Simulation summary

DFT (r2SCAN) gives the H-Ge pair (Hᵢ–Ge_Ga) in GaN (in its lowest form at each charge) (remark: the pair may not be bound; not checked against measurements) a minimum principal component of the elastic dipole tensor, charge state +2, Fermi level at the valence band maximum (positive for expansion) of 7.3 eV, a middle eigenvalue of the elastic dipole tensor, charge state +2, E_F at the valence band maximum (positive for lattice expansion) of 9.6 eV and a most positive principal value of the elastic dipole tensor for charge state +2, Fermi level pinned at the VBM (positive for an expansive defect) of 10.1 eV. r2SCAN-D4//ωB97X-D3(BJ) gives the gas-phase dissociative electron attachment e⁻ + WCp(CO) → W(CO) + Cp⁻ (remark: not checked against measurements; a ground state's spin is unsure) a 0 K thermochemical limit for the reaction of 2.72 eV. DFT (r2SCAN) predicts that Li_i in amorphous Zr₂Al₂O₇ (charge 0, mean over cells) (remark: not checked against measurements; a learned potential made the glass; a lower path may be missing; charge or spin leaves the guest in some cells) has a migration barrier over 10 Å from the lowest-energy site of 1.95 eV. rev-vdW-DF2 gives AlCl* on W(110) (1.14 nm² cell) (remark: at best metastable in rev-vdW-DF2; a forced packing, past saturation) a work function Φ at 14.1 nm⁻² of 5.71 eV and a layer-averaged Bader charge of the adsorbates at a surface density of 14.1 nm⁻² of 0.58 e. transition-state theory on HSE06-D3(BJ)//r2SCAN+rVV10 gives the reaction Si-H* + aniline → Si-NHPh* + H2 on (101) surface of α-cristobalite SiO₂ with 4.9 Si–H bonds per nm² (1.63 nm² cell, gas at 10 Pa) (remark: not checked against measurements) a common logarithm of k_des in s⁻¹ for the volatile product at 250 °C of 11.9. r2SCAN with HSE06 band edges gives a S atom occupying a F lattice site (S_F) in rutile MgF₂ (in the growth that favours it most, with chemical potentials relative to the elements of 0 eV for S and -4.09 eV for F) (remark: a lower state may be missing; an unsure finite-size correction; not checked against measurements) a charge-state +5 formation energy (E_F at the VB maximum) of -5.37 eV. HSE06+rVV10 on r2SCAN+rVV10 geometries gives Al adatom on free-standing 1L 1H-MoSe₂ with a MoSe6 nanopore (one Mo and all six Se bonded to it absent) (remark: the same calculation in r2SCAN+rVV10 missed its lab check; the empty opening is metastable) a maximum binding energy over all sites, relative to the free atom (positive = bound) of 6.07 eV and an energy change from an adatom on the pristine sheet to the most stable site of -4.59 eV. r2SCAN+rVV10 gives a free-standing (001) slab of antipolar orthorhombic (Pbca) ZrO₂ with 6 cation layers (indexed on a 10.1 × 5.3 × 5.1 Å cell, at -1.5% biaxial strain, bare) (remark: not checked against measurements) a mean d(M–O_2c) at the surface of 2.00 Å, an average Bader charge on surface O atoms bonded to 2 cations of -1.27 e, a mean d(M–O_3c) at the surface of 2.13 Å, an average Bader charge on surface O atoms bonded to 3 cations of -1.32 e, a mean d(M–O_4c) at the surface of 2.23 Å and an average Bader charge on surface O atoms bonded to 4 cations of -1.36 e. detailed balance with unit sticking on optB88-vdW//rev-vdW-DF2 predicts that atomic F adsorbed on Si-terminated IrSi(011) (axes b < a < c) (remark: the same calculation in rev-vdW-DF2 missed its lab check on binding energies) has a log10 of the rate constant for desorption in s⁻¹ at 200 °C of -43.2, a log10 of the rate constant for desorption in s⁻¹ at 300 °C of -33.1 and a log10 of the rate constant for desorption in s⁻¹ at 400 °C of -26.0. RPBE predicts that a pseudomorphic V overlayer on Pt(100) (remark: the same calculation in r2SCAN+rVV10 missed its lab check on wetting; a layer relaxed to another structure in this method) has a ΔE per atom for adding monolayer 2 from unstrained bulk metal of -0.11 eV and a ΔE per atom for adding monolayer 3 from unstrained bulk metal of 0.04 eV. PBEsol ΔSCF on r2SCAN+rVV10 geometries gives a surface N atom (bonded to 2 H, and to C of the adsorbate; donating an H bond to N; 0.5 Å below the adsorbate-free surface's top heavy atom) beside reacted Mo(CO)6 (turned into C6H2MoNO6 (with NH2 from the slab, on Si)) on NH₂/NH-terminated a-Si₃N₄ (4.3 NH₂ nm⁻², 4.3 NH nm⁻²) (coverage 0.86 per nm²) (remark: its lab check passed, but had no case like this; one small patch, and a learned potential made the glass; the surface is metastable, as it has a lower form; other products may be lower) a binding energy E_b of the nitrogen 1s level with respect to the vacuum level of the surface without adsorbates (calibrated to one measured line) of 403.80 eV and a ΔE_B(N 1s) relative to the substrate line of 2.63 eV. RPBE//r2SCAN+rVV10 predicts that the reaction RuCp2 → Ru(C5H5)* + C5H5* (RuCp2 = bis(cyclopentadienyl)ruthenium) on TiN(100) (clean surface) (1.16 nm² cell) (remark: not checked against measurements) has a ΔE_rxn (separated reactants → adsorbed products) of 0.62 eV. r2SCAN on rescaled PBEsol geometries gives a suspended (0001)-oriented film, 1.78 nm in thickness, of Co (No. 194) (9 atomic layers, 300 K, current along [1-100]) (remark: not checked against measurements) a G_ball/W of 24.6 G₀/nm, an area-normalized ballistic conductance of 1.06 ×10¹⁵ S/m², a ballistic conductance per area normalized to the bulk value of 1.03, a ratio of electrical conductivity to that of the bulk for a common constant relaxation time of 1.07 and a relative contribution of the majority spin channel to the total ballistic conductance of 49 %. hybrid DFT (HSE06) gives the B interstitial (Bᵢ) in 4H-SiC (No. 186) (4H polytype, charge +2, spin 1/2, about C3v symmetry, nucleus: Si with 4 C at 1.87 to 2.02 Å, 3.67 Å from the atom with the most spin, mean of 3 alike) (remark: the isotropic part lacks core polarization) a ²⁹Si a_iso of -22.1 MHz and an anisotropic ²⁹Si hyperfine constant b (A∥ = a + 2b) of -2.46 MHz. optB88-vdW//rev-vdW-DF2 predicts that an adlayer of atomic Cl on Si-terminated PtSi(011) (axes b < a < c) (1.58 nm² cell) (remark: not checked against measurements; the surface itself rearranges) has an average formation energy per adsorbate at a coverage of 10.1 nm⁻², relative to gas-phase Cl₂ of -1.77 eV. LAK on r2SCAN geometries predicts that an O atom (neighbours Ga at 1.91 Å (which has 5 O), Zn at 1.91 Å (4 O), Ga at 1.92 Å (4 O); 3.11 Å from the defect) at an O vacancy (charge +1; the missing O was bonded to 1 In, 1 Ga and 2 Zn; nearest metals Zn at 1.6 Å, Ga at 1.9 Å, Zn at 2.3 Å, In at 3.0 Å and Ga at 3.2 Å) in glassy InGaZnO₄ (remark: not checked against measurements; a learned potential made the glass; the structure isn't a minimum in HSE06; this form is never the stable one in HSE06) has a ¹⁷O isotropic hyperfine coupling constant of -70.0 MHz, a smallest-magnitude ¹⁷O A-tensor principal component of -54.0 MHz, an intermediate-magnitude principal value of the ¹⁷O hyperfine tensor of -54.0 MHz and a principal ¹⁷O hyperfine coupling constant of largest magnitude of -103 MHz. binary-encounter-Bethe (BEB) theory on Hartree-Fock orbitals with an ωB97M-V threshold gives gaseous InMe(NH2)2 (name: diamido(methyl)indium) (remark: not checked against measurements) a total ionisation cross section σ_ion for 10 eV electrons of 0.185 Å², a total ionisation cross section σ_ion for 12 eV electrons of 0.795 Å², a total ionisation cross section σ_ion for 15 eV electrons of 1.99 Å², a total ionisation cross section σ_ion for 20 eV electrons of 4.57 Å², a total ionisation cross section σ_ion for 30 eV electrons of 8.14 Å² and a total ionisation cross section σ_ion for 50 eV electrons of 11.4 Å². DFT (r2SCAN) gives a Ga atom (bonded to 4 O; 3.51 Å from the defect) at interstitial H (charge +1; as a hydroxyl; nearest metals Ga at 2.3 Å, In at 2.5 Å, In at 2.5 Å, Ga at 2.7 Å and Ga at 2.9 Å) in amorphous In-Ga oxide (In:Ga = 1:2) (remark: such values missed their lab check; a learned potential made the glass) a ⁷¹Ga quadrupolar coupling constant C_Q of -20.6 MHz and a quadrupolar asymmetry of 0.75. PBEsol on r2SCAN+rVV10 geometries predicts that a free-standing (111) film of 5 cation layers cut from monoclinic (P21/c) HfO2 (with 4 × (O added as a peroxide) on each face per 49 Å² cell) (remark: not checked against measurements) has a surface energy γ (mean of both faces, relative to the crystal and free O2 at 0 K) of 1.90 J m-2, a relative energy ΔE taking the bulk m-phase (P21/c) and isolated O₂ at 0 K as zero of 577.5 meV per cation, an oxygen adsorption energy E_ads per adatom in the peroxo configuration, with respect to the clean film and O₂ (exothermic if negative) of 0.381 eV and a magnitude of the vacuum potential step across the slab of 0.01 eV. transition-state theory on r2SCAN+rVV10 gives the reaction HfCl4 → HfCl3* + Cl* at a full inhibitor layer of trichloro(propyl)silane (bound by Si(nPr)Cl3 → SiC3H7Cl* + 2 Cl*; 1.3 per nm²), less one molecule per cell, on clean Ru(0001) surface (1.57 nm² cell, gas at 10 Pa) (remark: not checked against measurements; an unconfirmed saddle; the inhibitors move aside, over an unknown barrier; the product can fall back, so it assumes a further step that takes 1 s; with estimated vibrations) a log10(net TOF / s⁻¹) at 150 °C, without competing reactions of -0.3, a log10(net TOF / s⁻¹) at 250 °C, without competing reactions of -0.2 and a log10(net TOF / s⁻¹) at 350 °C, without competing reactions of 0.0. LAK on r2SCAN geometries predicts that an O atom (bonded to 3 In and 1 Zn; 3.85 Å from the defect) at interstitial H (charge +1; as a hydroxyl; nearest metals Ga at 2.4 Å, In at 2.6 Å, In at 2.6 Å, In at 2.9 Å and Ga at 3.2 Å) in amorphous multicomponent oxide with In, Ga and Zn cations in a mole ratio of 4:1:1 (remark: such values missed their lab check; a learned potential made the glass) has a ¹⁷O QCC (C_Q) of -4.11 MHz. TASK on r2SCAN geometries predicts that SnO2 (P42/mnm) with Cl on 1.56% of the O sites (8.6×10²⁰ cm⁻³) (periodic array of neutral dopants, at the undoped r2SCAN lattice, site symmetry mm2, no spin-orbit coupling) (remark: not checked against measurements; another form is close in energy, and other methods may prefer it) has a folding-corrected band slope dE/dk at the Fermi surface relative to the undoped band's of 0.99, a spectral weight of the band crossing E_F after unfolding of 97 %, a relative Cl weight in the band's Fermi-surface states of 1.1 % and a band weight on replaced host atom (undoped, at FS) of 0.7 %. ωB97M-V//ωB97X-D3(BJ) gives the gas-phase dissociative electron attachment e⁻ + 4-ClC6H4NH2 → C6H5ClN (SMILES [NH]c1ccc(Cl)cc1) + H⁻ (parent molecule: 4-chloroaniline) (remark: not checked against measurements) a 0 K thermochemical limit for the reaction of 3.11 eV. r2SCAN+rVV10 predicts that a single Zr atom on unsupported monolayer hexagonal BN with a six-atom ring hole passivated by 6 H, one per rim atom (where it lands, in a periodic sheet of 72 atoms) has a highest occupied level relative to vacuum on the atom side of -3.39 eV and a lowest unoccupied eigenvalue aligned to the electrostatic vacuum potential on the atom's side of -2.18 eV.